## Mn-Fe-Ni compound MnFe2Ni (P4/mmm)
DFT (LDA) results
remark: doubtful
theoretical band gap: 0.00 eV

## tantalum lead selenide TaPbSe2 (P-6m2), -1% uniaxial strain parallel to [11-20]
DFT-r2SCAN results
density of states within about 0.2 eV of the Fermi level: 0.393 states/eV per atom
mean Fermi velocity: 5.511 10⁵ m/s
energy relative to the unstrained cell: 0.711 meV/atom
uniaxial stress, positive in tension: -1.118 GPa